Simulation summary

TiZrHf2N4(11-20) (R-3m), 4.7-Å-thick slab by PBEsol+DMFT -> largest lasting moment of a d shell in the paramagnet 0.147 μB, largest instantaneous moment of a d shell 1.447 μB, mass enhancement of the quasiparticles 1.048
LaRh2Zn5 (Immm), (010) surface, 7.5 Å film by PBEsol+DMFT -> largest lasting moment of a d shell in the paramagnet 0.027 μB, largest instantaneous moment of a d shell 1.013 μB, mass enhancement of the quasiparticles 1.024
B20 CoSi (P213), Be substituting for Si, 6.25% Be by PBEsol+DMFT -> largest lasting moment of a d shell in the paramagnet 0.166 μB, largest instantaneous moment of a d shell 1.298 μB
CrMo2WN4 (P3m1) by PBEsol+DMFT -> largest lasting moment of a d shell in the paramagnet 0.707 μB, largest instantaneous moment of a d shell 2.033 μB
Nb2CuSe6 (C2/m), nanosheet, 1 monolayer by PBEsol+DMFT -> largest lasting moment of a d shell in the paramagnet 0.074 μB, largest instantaneous moment of a d shell 1.682 μB, mass enhancement of the quasiparticles 1.037
Al6Rh2CoRu3 (Cmmm) by PBEsol+DMFT -> largest lasting moment of a d shell in the paramagnet 0.177 μB, largest instantaneous moment of a d shell 1.382 μB
Ni3Ge2 (R-3m) by PBEsol+DMFT -> largest lasting moment of a d shell in the paramagnet 0.058 μB, largest instantaneous moment of a d shell 0.995 μB, mass enhancement of the quasiparticles 1.282
Zn3TiSc2 (P4/mmm) by PBEsol+DMFT -> largest lasting moment of a d shell in the paramagnet 0.424 μB, largest instantaneous moment of a d shell 1.790 μB, mass enhancement of the quasiparticles 1.173